First-principles data

Q: What does DD-PBE0 on HSE06 geometries give for a W_Zr center in monoclinic zirconia (charge 0, spin 1, about C1 symmetry, nucleus: Zr with 7 O at 2.05 to 2.28 Å, 3.44 Å from the atom with the most spin) (remark: hardly checked against measurements for such a metal; the isotropic part lacks core polarization)?
A: The axial ⁹¹Zr hyperfine coupling b (A∥ = a + 2b) is -0.38 MHz.